Simulation summary

formula	symmetry	method	net magnetization [μB per atom]
Nb5Se2S2	No. 12	r2SCAN	0.0
AlNi5Se	No. 123	r2SCAN	0.0